crystal & system & functional & remark & Ru Bader charge (ground state) [e] & net Bader charge of the core-ionized ruthenium atom, core-hole charge included [e] \\
\hline
Ru(0001) slab with an ordered (2×2) overlayer of O adatoms in threefold hcp positions (¼ monolayer) & surface Ru atom (bonded to H and 9 Ru; 1.2 Å below the adsorbate-free surface's top heavy atom) beside adsorbed atomic H, coverage 0.99 per nm² & r2SCAN on r2SCAN+rVV10 geometries & - & 0.05 & -0.25 \\
bare RuAl(110) & surface Ru atom (bonded to H, 6 Al and 4 Ru, and to C of the adsorbate; 0.2 Å above the adsorbate-free surface's top heavy atom; one of 2 alike) beside reacted CoCp2 (split into C10H8Co (on Ru) and 2 × H (on Ru)), coverage 1.00 per nm² & r2SCAN on r2SCAN+rVV10 geometries & other products may be lower & -1.26 & -1.21 \\